Calculated properties

TiV2O4 (space group Fd-3m) by r2SCAN+U+rVV10 => enthalpy of formation -2.69 eV per atom
ordered Cd₀.₅Zn₀.₅Te (space group I4̄2d) by r2SCAN meta-GGA => magnetization M 0.00 μB/atom
Fe8Ge (space group I4/mmm) by r2SCAN meta-GGA => enthalpy of formation 0.04 eV per atom
Ga₃CuP₂Se₂ (space group P4̄m2) by the RPA on a reaction (on r2SCAN's orbitals) => reaction energy ΔEr for liberating Se(s) at the RPA level 1.06 eV per Se atom
Al₂CuAsSe₂ (space group I4̄m2) by r2SCAN+rVV10 => shear elastic modulus 34 GPa, E-modulus 89 GPa
half-Heusler PdScSb (space group F4̄3m) by r2SCAN meta-GGA => ΔE (ZrBeSi-type phase − this phase) 245 meV per atom
strontium silver germanide (SrAg₆Ge₂) (space group P4/mmm) by r2SCAN meta-GGA => volume 19.7 Å^3/atom
Fe-Ga-Sn compound FeGa₆Sn₂ (space group Amm2) by r2SCAN meta-GGA => enthalpy of formation 0.09 eV per atom
barium strontium titanium oxide (Ba₃SrTi₄O₁₂) (space group I4mm) by r2SCAN meta-GGA => volume 12.7 Å^3/atom
HfTa3Si2 (space group Fmm2) by r2SCAN meta-GGA => mass per unit volume 13.02 g/cm³, E_hull (compound itself excluded from the hull) 34 meV per atom, atomization energy per atom 7.24 eV per atom, DOS at the Fermi level 0.54 per eV per atom
Ga₂Ag₂SeS₃ (space group C2) by HSE06 hybrid DFT => volume 22.6 Å^3/atom
Mn-Be compound MnBe₃ (space group P4/mmm), (2 2 1) face by r2SCAN meta-GGA => E_surf 2.62 J/m²
Mn-Fe compound Mn₂Fe₇ (space group P3̄m1), (202̄1) face by r2SCAN meta-GGA => E_surf 2.35 J/m²
Nb-Fe-Al compound Nb₂FeAl₃ (space group P6₃/mmc) by r2SCAN meta-GGA => bulk modulus B0 158 GPa
TiCoBi (space group F-43m), (111) surface, no spin by r2SCAN meta-GGA (remark: may be polar) => E_surf 1.70 J/m²
Mn-Fe compound MnFe₅ (space group P4/mmm), (1 0 0) face by r2SCAN meta-GGA => E_surf 2.21 J/m²